DFT results

[DFT (r2SCAN)] monoclinic HfO2, Si_{Hf}–C_{O} center, O site type: 4 × Hf at mean 2.20 Å, spin polarization 1 μB at q = -1 and 0 μB at q = -2 (remark: one charge is never the lowest (negative U); such energies were too low in their lab check): vertical emission energy if radiative (electron capture at charge -1) = 0.91 eV, vertical photoionization energy (electron release from charge -2) = 2.95 eV